Calculated properties

Crystal	Symmetry	System	Theory	Remark	Result
normal spinel magnesium aluminate	-	point defect P_i	DD-RSH-CAM	the guest may have taken a host atom's site; this charge state isn't settled	distance from the P atom to its nearest neighbour, O (charge +5) 1.53 Å; distance from the P atom to its nearest neighbour, Al (charge -3) 2.21 Å
tetragonal ZrSiO4 (zirconium silicate)	I41/amd	point defect P_i	HSE06	the guest may have taken a host atom's site	distance from the P atom to its nearest neighbour, O (charge +5) 1.49 Å